Computed values

We ran ωB97M-V/C-PCM//B3LYP-D4 on the NH3-aided aqueous reaction of water with the SiGe model cluster GeH2(SiH3)-SiH3 that breaks the Ge–Si bond (1 M etchant, +3 explicit H2O, direct reaction, no adduct formed) (remark: this method missed its lab check; no saddle was found, so a constrained structure stands in for it) and found that its ΔG‡(TS1) from separated reactants for Ge–O formation, Ge–Si cleavage and H transfer at 25 °C is 161.9 kJ mol⁻¹. We ran LAK on r²SCAN geometries on an In atom (neighbours O at 2.02, 2.10, 2.20, 2.21 and 2.26 Å; nearest metal Ga at 3.16 Å; 2.41 Å from the defect) at an O vacancy (charge +1; the missing O was bonded to 3 In and 1 Ga; nearest metals Ga at 1.9 Å, In at 2.1 Å, In at 2.4 Å, In at 2.5 Å and In at 3.7 Å) in amorphous In-Ga oxide (In:Ga = 3:1) (remark: not checked against measurements; a learned potential made the glass; the isotropic part lacks core polarization; this form is never the stable one in HSE06) and found that its ¹¹⁵In isotropic hyperfine coupling constant is 32.4 MHz, its principal hyperfine parameter A_ii of ¹¹⁵In (smallest in magnitude) is 27.7 MHz, its middle eigenvalue of the In-115 hyperfine matrix (ordered by magnitude) is 29.6 MHz and its A_max(¹¹⁵In) (hyperfine principal value of largest magnitude) is 39.9 MHz. We ran r²SCAN-D4//PBE0-D3(BJ) on the gas-phase reaction Nb(OEt)5 → Nb(OH)(OEt)4 + C2H4 (remark: not checked against measurements) and found that its one-step enthalpic barrier at 298 K is 243.3 kJ mol⁻¹. When an O atom (bonded to 2 In, 1 Ga and 1 Zn; 3.47 Å from the defect) at interstitial H (charge -1; as a hydroxyl; nearest metals In at 2.6 Å, In at 2.7 Å, In at 2.8 Å, In at 2.8 Å and Zn at 3.1 Å) in amorphous In-Ga-Zn oxide (In:Ga:Zn = 4:2:3) is calculated with DFT-r2SCAN (remark: such values missed their lab check; a learned potential made the glass; it may ionize in a larger cell; metals trap two of the electrons, and in HSE06 such forms are almost never as stable as charge +1; includes a lasting rearrangement of the glass), the ¹⁷O quadrupole coupling C_Q (eQV_zz/h) is -2.18 MHz and the electric-field-gradient (EFG) asymmetry η is 0.67.